At the r2SCAN meta-GGA level, NiAl$_{2}$(1 0 0) surface (C2/m) (19.2 Å film) shows an average nearest-neighbor distance ⟨d$_{NN}$⟩ of 2.481 Å, a slab thickness between the outermost nuclei of 17.60 Å and a min. internuclear distance of 2.422 Å. According to r2SCAN meta-GGA, CrPdAs(0 1 0) surface (Pnma) (7.5 Å film) has an average nearest-neighbor distance ⟨d$_{NN}$⟩ of 2.498 Å, a slab thickness between the outermost nuclei of 5.911 Å and a min. internuclear distance of 2.448 Å. At the r2SCAN meta-GGA level, Ba$_{2}$Cu$_{3}$O$_{5}$(0 1 0) surface (Immm) (7.9 Å film) shows an average nearest-neighbor distance ⟨d$_{NN}$⟩ of 2.023 Å, a slab thickness between the outermost nuclei of 6.365 Å and a min. internuclear distance of 1.795 Å. At the r2SCAN meta-GGA level, MgVRu$_{2}$(1 1 0) surface (P4/mmm) (6.3 Å film) shows an average nearest-neighbor distance ⟨d$_{NN}$⟩ of 2.522 Å, a slab thickness between the outermost nuclei of 4.795 Å and a min. internuclear distance of 2.445 Å. At the r2SCAN meta-GGA level, Hf$_{3}$C$_{2}$(11-20) surface (R-3m) (9.8 Å film) shows an average nearest-neighbor distance ⟨d$_{NN}$⟩ of 2.191 Å, a slab thickness between the outermost nuclei of 8.021 Å and a min. internuclear distance of 2.096 Å. According to r2SCAN meta-GGA, SrPtAgGa$_{2}$(1 0 0) surface (P4/nmm) (8.8 Å film) has an average nearest-neighbor distance ⟨d$_{NN}$⟩ of 2.670 Å, a slab thickness between the outermost nuclei of 7.087 Å and a min. internuclear distance of 2.451 Å. According to r2SCAN meta-GGA, the (110) surface of Pd5Zn4Al (P4/mmm) (8.6 Å film) has an average nearest-neighbor distance ⟨d$_{NN}$⟩ of 2.576 Å, a slab thickness between the outermost nuclei of 6.693 Å and a min. internuclear distance of 2.512 Å. According to r2SCAN meta-GGA, the (010) surface of LaCoC (P21/c) (9.3 Å film) has an average nearest-neighbor distance ⟨d$_{NN}$⟩ of 2.066 Å, a slab thickness between the outermost nuclei of 8.325 Å and a min. internuclear distance of 1.789 Å. At the r2SCAN meta-GGA level, HfRh$_{6}$Al$_{5}$(0 1 0) surface (Cmmm) (12.6 Å film) shows an average nearest-neighbor distance ⟨d$_{NN}$⟩ of 2.568 Å, a slab thickness between the outermost nuclei of 10.83 Å and a min. internuclear distance of 2.528 Å. At the HSE06 hybrid DFT level, rutile MgF$_{2}$(1 0 0) surface (P4$_{2}$/mnm) (13.9 Å film) shows an average nearest-neighbor distance ⟨d$_{NN}$⟩ of 1.963 Å, a slab thickness between the outermost nuclei of 13.57 Å and a min. internuclear distance of 1.899 Å. According to r2SCAN meta-GGA, IrGe(1 0 0) surface (Pnma) (13.9 Å film) has an average nearest-neighbor distance ⟨d$_{NN}$⟩ of 2.455 Å, a slab thickness between the outermost nuclei of 12.88 Å and a min. internuclear distance of 2.426 Å. According to r2SCAN meta-GGA, BaRuCoO$_{5}$(0 1 0) surface (C2/c) (9.3 Å film) (remark: doubtful) has an average nearest-neighbor distance ⟨d$_{NN}$⟩ of 1.896 Å, a slab thickness between the outermost nuclei of 8.151 Å and a min. internuclear distance of 1.721 Å. According to r2SCAN meta-GGA, IrCu(1 0 0) surface (C2/m) (17.1 Å film) has an average nearest-neighbor distance ⟨d$_{NN}$⟩ of 2.559 Å, a slab thickness between the outermost nuclei of 15.18 Å and a min. internuclear distance of 2.531 Å. At the r2SCAN meta-GGA level, HfTiNbPd(1 1 0) surface (P4mm) (11.5 Å film) shows an average nearest-neighbor distance ⟨d$_{NN}$⟩ of 2.723 Å, a slab thickness between the outermost nuclei of 9.354 Å and a min. internuclear distance of 2.644 Å. According to r2SCAN meta-GGA, LaZnSi(1 1 0) surface (I4$_{1}$md) (7.5 Å film) has an average nearest-neighbor distance ⟨d$_{NN}$⟩ of 2.645 Å, a slab thickness between the outermost nuclei of 5.968 Å and a min. internuclear distance of 2.397 Å. At the GGA-PBEsol level, Mg$_{4}$Co(0 0 1) surface (C2/c) (15.6 Å film) shows an average nearest-neighbor distance ⟨d$_{NN}$⟩ of 2.519 Å, a slab thickness between the outermost nuclei of 14.41 Å and a min. internuclear distance of 2.257 Å.